- SiBCN glass (H atomic fraction 8%, model stoichiometry Si28B24N54C8H10), reaction Si-N + CH3OH → Si-OCH3 + H-N of one molecule with one Si-N bond, for one representative 1.79 Å Si–N bond, attacked Si coordinated by 4 N, leaving N by 3 Si, at 114° and 132° to the breaking bond: PBE0-D3(BJ) on r²SCAN+rVV10 geometries (remark: not checked against measurements; the glass is a bond-switching model; this glass's gap and easiest reactions may be those of defects) pre-reaction complex (PRC) formation energy from the free gas molecule and the empty glass host -0.67 eV
- BaTiO3 (perovskite, 8 f.u. cell, 2 La in place of Ba, 2 Sc in place of Ti), one quasirandom supercell, relaxed to zero stress, Cm, pseudocubic axes chosen so that a ≤ b ≤ c: r²SCAN+rVV10 (remark: not checked against measurements; includes local shifts around the defects) mean Ti polar displacement along the a axis 0.089 Å, mean polar off-centring of titanium along the b axis 0.089 Å, avg. Ti polar shift ∥ c 0.109 Å
- AlN, Ag dopant on an Al site (AgAl), charge 0, spin 1, about C1 symmetry, nucleus: N with 3 Al at 1.88 Å and 1 Ag at 2.17 Å, 3.42 Å from the atom with the most spin: r²SCAN on HSE06 geometries CQ(¹⁴N) 3.50 MHz, Voronoi atomic spin population ρ 0.401 electrons
- a shorted capacitor of wurtzite GaN (0001) between LaO-ended LaNiO3(001) electrodes, 8 cation planes thick, cubic perovskite LaNiO3 strained to fit the film, single domain, at the interface that the polarization points away from: r²SCAN+rVV10 (remark: not checked against measurements; an electrode reconstructed; an interface reacted) interfacial Ga–La contact density (Ga in the film, La in the electrode) 20.5 per nm², minimum d(Ga–La) across the interface (film Ga, electrode La) 3.31 Å, mean separation of film Ga and electrode La atoms in contact across the interface 3.61 Å
- gaseous Zn(NEtMe), name: (ethylmethylamido)zinc: binary-encounter-Bethe (BEB) theory on G0W0 levels//ωB97X-D3(BJ) (remark: not checked against measurements) electron-impact TICS at 50 eV 13.9 Å², electron-impact TICS at 70 eV 14.8 Å², electron-impact TICS at 100 eV 14.5 Å², electron-impact TICS at 200 eV 12.0 Å², electron-impact TICS at 500 eV 7.42 Å², electron-impact TICS at 1000 eV 4.65 Å²
- RhSi (space group No. 62), I diffusing interstitially, at rest I takes a site of Si and pushes that atom out, at the highest saddle for diffusion within the (100) plane, I next to 4 Rh and 6 Si, host Si/Rh displaced off the lattice sites: r2SCAN meta-GGA lower local-mode energy ħω_⊥ of iodine transverse to the path (frozen host) 16 meV, vibrational quantum of I for the higher of two modes orthogonal to the reaction coordinate (rigid host) 29 meV
- a-InZnO (In:Zn = 1:1), Zn atom (with a share of the trapped electrons; neighbours O at 1.86, 1.99 and 2.01 Å; nearest metal In at 2.66 Å; 5.62 Å from the defect) at interstitial H (charge -1; as a hydroxyl; nearest metals In at 2.5 Å, In at 2.7 Å, In at 2.8 Å, In at 2.8 Å and In at 3.1 Å): r2SCAN meta-GGA (remark: a learned potential made the glass; it may ionize in a larger cell; metals trap two of the electrons, and in HSE06 such forms are almost never as stable as charge +1) number of s electrons gained within the atom's sphere on introducing the defect 0.06
- reaction Rh(EtCp)(cod)* → Rh(cod)* + (EtCp)* on Rh(111) precovered with 7.6 O per nm², 1.57 nm² cell, cod: 1,5-cyclooctadiene: harmonic transition-state theory on RPBE//rev-vdW-DF2 (remark: the layer has a lower arrangement that the search missed; the layer rearranges into a higher form than its reference, and a lower one may exist; the search may have missed a lower arrangement of the layer; any barrier to entering the layer is left out; the saddle is mainly another motion than the bond's breaking; may be too fast, as any rise to the separated fragments isn't counted) log10(sr) at 300 °C, with sr the reactive sticking coefficient without blocking by the layer -24.3